First-principles data

HSE06 hybrid DFT predicts that CdAs2 (I4122) has a computed Eg^dir of 1.501 eV.
TASK gives InGaAlN3 (P3m1) a computed Eg^dir of 1.746 eV.
B3LYP gives ZnY2F8 (C2/m) a computed Eg^dir of 8.958 eV.
RS-DDH predicts that Li2SiS3 (Imm2) has a computed Eg^dir of 3.305 eV.
r2SCAN+SOC predicts that SrBi2S6 (P-31m) has a computed Eg^dir of 0.389 eV.
HSE06 hybrid DFT predicts that Mg3Zn4S5Se2 (R3m) has a computed Eg^dir of 2.993 eV.
B1WC predicts that In3AlAs4 (P-4m2) has a computed Eg^dir of 0.931 eV.
HSE06 hybrid DFT predicts that KTlGeCl6 (F-43m) has a computed Eg^dir of 3.468 eV.
WC predicts that B2NP (P3m1) (-1.5% biaxial strain in the (11-20) plane) (remark: doubtful: the gap is so narrow that the bands may be crossed or inverted) has a computed Eg^dir of 0.818 eV.
HSE06 hybrid DFT gives GaNbF6 (Fm-3m) a computed Eg^dir of 4.680 eV.
DD-PBE0 gives CsBiF4 (P4/mmm) a computed Eg^dir of 7.944 eV.
HSE06+D3(BJ) gives Ga2AlTe3 (C2/m) (uniaxial [010] strain of -1.2%) a computed Eg^dir of 2.052 eV.